| Formula | Symmetry | System | Theory | Remark | Result |
|---|---|---|---|---|---|
| amorphous InGaZnO4 with 6.9 OH per nm² | - | band of the Ga-O stretch of OH bonded to Ga and W (mixed with the antisymmetric W-F stretch of F bonded to W; Ga-F stretch of F bonded to Ga and W; one mode per cell) at the reacting site after the step O-H* + WF6 → O-WF5* + HF, 1.2 nm² cell | PBEsol | one small patch, and a learned potential made the glass; the product may have lower forms | d_avg of the bonds involved in the stretching mode 1.964 Å |
| amorphous Ga-Zn oxide (Ga:Zn = 2:1) | - | Ga atom (bonded to 5 O; to 4 O without the defect; 3.34 Å from the defect) at an O vacancy (charge 0; the missing O was bonded to 2 Ga and 1 Zn; nearest metals Zn at 1.5 Å, Ga at 1.6 Å, Ga at 1.8 Å, Ga at 3.1 Å and Ga at 3.3 Å) | r2SCAN | such values missed their lab check; a learned potential made the glass | gallium-71 quadrupolar coupling C_Q -13.8 MHz; η (EFG) 0.35 |
| V_O with NH added near the interface of m-HfO2(001) on a-SiO2 | - | 0.7 Å from interface 1, on the monoclinic HfO2 side | HSE06 | one site in one model; the passivant doesn't stay bonded at the defect | net spin moment of the cell at charge +3 1 μB; largest atomic Hirshfeld spin population, on N, charge state +3 0.59 μB |
| decomposition of chemisorbed or physisorbed H2O to surface-bound OH and H on Hf/N-terminated HfN(100) | - | - | optB88-vdW//rev-vdW-DF2 | the same calculation in rev-vdW-DF2 missed its lab check | forward activation barrier from the adsorbed reactant 0.39 eV; energy of the activated complex relative to the reactant in the gas phase -0.43 eV |
| reactant complex of the gas-phase abstraction MoHCp(CO)3 + NH2 → MoCp(CO)3 + NH3 | - | doublet state | PW6B95-D3(BJ)//ωB97X-D3(BJ) | not checked against measurements | relative enthalpy ΔH at 298 K (isolated reactants taken as zero) -12.4 kJ/mol |
| decomposition of chemisorbed or physisorbed SiFI2 to surface-bound SiI2 and F on Si/Ti-terminated Ti5Si3(0001) | - | - | harmonic transition-state theory on rev-vdW-DF2 | this method missed its lab check on barriers; the program warned about an electronic state; the saddle has no imaginary mode on a rigid slab; the barrier may be too low, as DFT didn't follow the whole path | log10 k_fwd (s⁻¹) at 200 °C 5.8; log10 k_fwd (s⁻¹) at 300 °C 7.0; log10 k_fwd (s⁻¹) at 400 °C 7.9; lg(k_rev/s⁻¹) at 300 °C, site-normalised, unit coverages -3.8 |
| SiCl2F2 adsorbed on Co/Si-terminated CoSi2(110) | - | - | r²SCAN+rVV10//rev-vdW-DF2 | the same calculation in rev-vdW-DF2 missed its lab check on binding energies | harmonic Gibbs free energy of adsorption at 10 Pa and 200 °C 0.78 eV; harmonic Gibbs free energy of adsorption at 10 Pa and 300 °C 1.01 eV; harmonic Gibbs free energy of adsorption at 10 Pa and 400 °C 1.24 eV |
| CuAu-I ordered InGaAs2 | P-4m2 | Ta on Ga's site, net spin 0 μB at charge +2 and 1 μB at charge +1 | HSE06 | such barriers missed their lab check, and real ones can be far lower | classical electron-capture energy barrier from the crossing of the configuration-coordinate curves, initial charge +2 0.28 eV; electron capture barrier from Marcus theory (initial charge state +2) 0.28 eV; classical hole capture barrier at charge +1 from the configuration coordinate diagram 0.00 eV; Marcus barrier for hole capture in charge state +1 0.00 eV |
| monoclinic hafnium dioxide | #14 | (Sn(Hf) + N(O)) complex, charge 0, spin 1/2, on the O site with 3 Hf at a mean 2.08 Å, about C1 symmetry, nucleus: O with 4 Hf at 2.14 to 2.25 Å, 3.0 Å from the atom with the most spin | r²SCAN on HSE06 geometries | this charge is never the stable one | ¹⁷O NQCC -0.79 MHz; Voronoi atomic spin population ρ 0.014 electrons |
| zinc-blende GaP | F-43m | Au on Ga's site | r²SCAN with HSE06 band edges | such peaks were too low in GaN | PL band maximum ħω_max for radiative capture of a VBM hole in charge state -2 1.13 eV |
| niobium disilicide (NbSi2) | #180 | N(i) | RPBE | not checked against measurements | formation energy relative to the most stable N site in the extreme Nb-rich limit, where a native defect has zero formation energy 0.09 eV |
| gas-phase reaction Mo(MeCp)(CO)(NO) + Si(CH3)(OSiH3)3 → Mo(Si(OSiH3)3)(MeCp)(CH3)(CO)(NO) | - | second reactant: a molecular model of a methyl; surface modeled: a low-k organosilicate | transition-state theory with Eckart tunneling on r²SCAN-D4//ωB97X-D3(BJ) | not checked against measurements; part of the path wasn't followed, so the barrier may be higher; overstated, as the saddle lies below the reactants; the pair may be trapped as a complex | log10 of the bimolecular rate constant in cm³/(molecule·s) at 100 °C (high-pressure limit) -16.5; log10 of the bimolecular rate constant in cm³/(molecule·s) at 200 °C (high-pressure limit) -16.6; log10 of the bimolecular rate constant in cm³/(molecule·s) at 300 °C (high-pressure limit) -16.7; log10 of the bimolecular rate constant in cm³/(molecule·s) at 400 °C (high-pressure limit) -16.7 |
| α-Al2O3 | R-3c | Hf on Al's site next to Y on Al's site, charge -1, atom: Y with 6 O at 2.08 to 2.36 Å, part of the defect | r²SCAN ΔSCF | such values missed their lab check, which had only other elements | ΔEB(Y 3d) relative to Y_Al (q = 0) -1.83 eV; initial-state contribution to the Y 3d core-level shift relative to substitutional Y on the Al site in charge state 0 -1.14 eV; final-state relaxation contribution to the Y 3d BE shift (reference: Y on the Al sublattice at charge 0) -0.69 eV |
| amorphous indium gallium oxide with an atomic In:Ga ratio of 3:1 | - | O atom (of a hydroxyl; neighbours Ga at 1.94 Å (which has 4 O), In at 2.29 Å (5 O), In at 2.35 Å (6 O); H at 0.978 Å; 0.98 Å from the defect) at interstitial H (charge +1; as a hydroxyl; nearest metals Ga at 2.4 Å, In at 2.6 Å, In at 2.7 Å, In at 3.4 Å and In at 3.6 Å) | r2SCAN | such values missed their lab check; a learned potential made the glass | electric quadrupole coupling constant C_Q of the O-17 nucleus -6.06 MHz; η (EFG) 0.62 |
| niobium trialuminide (NbAl3) | #139 | Pd diffusion via vacancies, replacing aluminum, with an aluminum-site vacancy as its partner | r2SCAN | this method missed its lab check | activation energy for diffusion with a frozen-in vacancy concentration 2.18 eV |
| bilayer of α-In2Se3-type In2S3 (fourfold side up) on α-In2Se3-type In2S3 (fourfold side down) in AbBcA AcBbA stacking | - | under +2% biaxial strain, stacking listed bottom to top, anions in uppercase | HSE06-D3(BJ) on r²SCAN+rVV10 geometries | not checked against measurements; sensitive to the layer spacing, which this method didn't relax | stacking energy ΔE_stack relative to the AbBcA BaCcB registry 155.26 meV per unit cell |
| gaseous Cr(CO)5(NH3) | - | name: amminepentacarbonylchromium | binary-encounter-Bethe (BEB) theory on G0W0 levels//ωB97X-D3(BJ) | not checked against measurements | electron-impact total ionization cross section (TICS) at 50 eV 20.6 Å²; electron-impact total ionization cross section (TICS) at 70 eV 22.8 Å²; electron-impact total ionization cross section (TICS) at 100 eV 23.2 Å²; electron-impact total ionization cross section (TICS) at 200 eV 19.8 Å²; electron-impact total ionization cross section (TICS) at 500 eV 12.4 Å²; electron-impact total ionization cross section (TICS) at 1000 eV 7.71 Å² |
| Mo5Si3 thermal ALD with alternating MoF5 and SiH3N(CH3)2 pulses, MoF5 first, on Si-terminated Mo5Si3(110) | - | doses: 10 Pa for 2 s then 100 Pa for 10 s, with 5 s purges | a mean-field microkinetic model on rev-vdW-DF2 (worse than guessing on published processes) | this model missed its lab check; growth from the precursor alone may be false; some by-products' volatility is assumed; saturation is unsure, as dense layers rebuild the surface; self-limited growth, off the film's composition, with solid C favoured; the amount may depend on the film's assumed reach; not yet steady | net Mo GPC at 300 °C 1.2 atoms/nm²; net Si GPC at 300 °C 2.5 atoms/nm² |
| diamond cubic elemental silicon | - | W(Si), charge state -1, 1 unpaired electron | r2SCAN | - | nearest-neighbor W–Si distance (4 Si atoms) 2.41 Å |
| HfZrO4 | P-1 | In on Zr's site, an ordered alloy | HSE06 | this charge state isn't settled | r_min(In–O), charge state q = +3 2.07 Å; displacement of In from the lattice site in charge state +3 0.26 Å |
| 4H-carborundum | - | (V(Si) + C(Si)) complex, hk configuration on Si sites, total magnetic moment 2 μ_B for q = -2 and 1 μ_B for q = -3 | HSE06 | the spin is unsure | ΔQ in the one-dimensional configuration coordinate diagram (-2/-3) 0.68 amu^½ Å; maximum atomic displacement between charge states -2 and -3 0.07 Å |
| Zn2SnO4 (P4122) with 6.25% Zr substitution for Zn (1.5×10²¹ cm⁻³) | - | ordered array of neutral impurities, 6 nearest-neighbor O, pure host's r2SCAN lattice, local symmetry 2, spin-orbit coupling neglected | TASK on r²SCAN geometries | not checked against measurements; another form is close in energy, and other methods may prefer it | doping-induced shift of the lowest VBM-derived level -0.433 eV; lowest-sublevel spectral weight of the split valence band edge Ev 10 %; energy shift upon doping of the second-lowest component of the split valence band maximum -0.117 eV; spectral weight of the second-lowest sublevel of the split valence band edge 45 %; change on doping of the energy of the third-lowest level split off the valence band edge 0.032 eV; spectral weight of the third-lowest level of the split top of the valence band 28 % |
| rock salt Zn0.67Mg0.33O with Ce on 2.08% of the cation sites and compensating vacancies on 2.08% of the cation sites | - | stress-free, one quasi-random Zn30Mg16CeO48 cell | HSE06 on r²SCAN+rVV10 geometries | this method missed its lab check | calculated energy band gap (counting any defect levels) 3.4 eV |
| Ru(0001), with a quarter layer of O in hcp hollows (2×2) | - | C atom (in CH3; bonded to 3 H, and to Ru of the surface) of the adsorbed product of the step InMe3 → InMe2* + Me*, coverage 0.99 per nm² | r²SCAN ΔSCF on r²SCAN+rVV10 geometries | its lab check passed, but had no case like this; the product may have lower forms | C 1s binding energy (referenced to the Fermi level, calibrated to one measured line) 283.15 eV |
| Cl at an interstitial site in amorphous In-Ga-Zn oxide (In:Ga:Zn = 2:2:1 at. ratio) | - | charge -1, as a chloride ion, with Cl bonded to In at 2.54 Å | r2SCAN | a learned potential made the glass | largest harmonic vibrational wavenumber with only the defect atoms free to move 224 cm^-1; Bader charge on that Cl atom -0.68 e |
| AlN(10-10)-supported Nb_4 cluster (bare support) | - | without surface reaction | rev-vdW-DF2 | the same calculation in r2SCAN+rVV10 missed its lab check; the flat form isn't level | energy of the non-flat (heaped or upright) geometry referenced to the flat-lying geometry 0.88 eV |
| amorphous gallium zinc oxide with an atomic Ga:Zn ratio of 1:2 | - | O atom (bonded to 1 Ga and 3 Zn; 3.86 Å from the defect) at an O vacancy (charge +2; the missing O was bonded to 4 Zn; nearest metals Zn at 2.2 Å, Zn at 2.6 Å, Zn at 2.8 Å, Ga at 3.1 Å and Zn at 3.3 Å) | r2SCAN | such values missed their lab check; a learned potential made the glass; includes a lasting rearrangement of the glass | electric quadrupole coupling constant C_Q of the O-17 nucleus 2.27 MHz; η (EFG) 0.47 |
| the reaction HCOOH* → HCO* + OH* on Ir(211) precovered with 1.6 (MeCp) per nm² | - | 1.82 nm² cell | RPBE//rev-vdW-DF2 | not checked against measurements | ΔEr (each adsorbed species calculated separately) -0.81 eV |
| amorphous SiO2 surface with an OH density of 4.1 nm⁻² | - | etch step (*O)Si(OH)3 + H2O(g) + H2O(g) → *OH + H2O(g) + Si(OH)4(g) (H2O breaking the last Si-O back bond, with a second H2O as the proton's relay; once the site has reacted with 1 H2O), Si site with initial Si–O bond lengths of 1.61, 1.62, 1.63 and 1.64 Å, cell area 1.45 nm² | ωB97M-V//r²SCAN+rVV10 with a CCSD(T) cluster correction | r2SCAN+rVV10 missed its lab check on barriers; a higher saddle may lie on the way; one patch of a glass that a learned potential made; one site of one small amorphous model; the surface is metastable, as it has a lower form | activation energy from the adsorbed state 1.92 eV; energy of the transition state relative to the isolated reactants 0.68 eV; reverse activation energy from the adsorbed products 1.62 eV; maximum energy climb along the path through desorption, from any state to a later one 2.03 eV |
| 2H-MoS2 (P63/mmc) with a substitutional Re_Mo density of 7.7×10²⁰ cm⁻³ (4.17% of the Mo sublattice) | - | ordered uncharged dopants in a bulk layered crystal, r2SCAN+rVV10-optimized lattice of the undoped material, spin-orbit effects ignored | r²SCAN on r²SCAN+rVV10 geometries | not checked against measurements | zone-folding-corrected Fermi velocity ratio vF(doped)/vF(undoped band) 1.01; spectral weight of the unfolded band at the Fermi surface 89 %; relative Re weight in the band's Fermi-surface states 3.1 %; Fermi-surface band character from the original atom on the dopant site, before substitution 2.9 % |
| reaction Ni(tmeda)Cl2* + AlI2* → Ni(tmeda)Cl* + AlClI2* on Al-terminated NiAl(100) | - | tmeda: tetramethylethylenediamine | harmonic transition-state theory on optB88-vdW//rev-vdW-DF2 | the same calculation in rev-vdW-DF2 missed its lab check on barriers; an adsorbate has partly split; the barrier may be far too high, as the path may not begin at the reactant's lowest pose; only an estimate, as no saddle converged; further bonds break past the saddle | lg(kf/s⁻¹) at 200 °C, site-normalised, unit coverages 1.5; lg(kf/s⁻¹) at 300 °C, site-normalised, unit coverages 3.6; lg(kf/s⁻¹) at 400 °C, site-normalised, unit coverages 5.1 |
| monoclinic gallia | - | (V(Ga) + Hf(Ga)) complex, most stable geometry for each charge state | HSE06 | the supercell may bias an open shell's anisotropy; not checked against measurements | lowest principal elastic dipole moment at charge 0 (positive sign: defect expands the lattice) 0.3 eV; intermediate eigenvalue of the elastic dipole tensor in charge state 0 (positive for lattice expansion) 3.1 eV; largest eigenvalue of the defect force-dipole tensor at charge 0 (positive when the defect expands the lattice) 11.2 eV |